Calculated properties

| crystal | space group | functional | formation enthalpy [eV per atom] |
|---|---|---|---|
| Hf7Nb2N9 | I4mm | DFT (r2SCAN) | -1.8 |
| Be$_{2}$Al$_{3}$As$_{3}$Te$_{2}$ | Imm2 | DFT (r2SCAN) | -0.5 |
| LiTlBaMg(PO$_{4}$)$_{2}$(SO$_{4}$) | P$\bar{3}$ | r2SCAN+rVV10 | -2.3 |
| LaLuS3 | Pnma | DFT (r2SCAN) | -2.4 |